Compound  Symmetry  Theory  Remark  Maximum zone-center phonon frequency (no LO-TO splitting) [1/cm]
Sn4CaSe6  Cmm2  PET-OMat-S (machine-learned potential)  without LO-TO splitting  189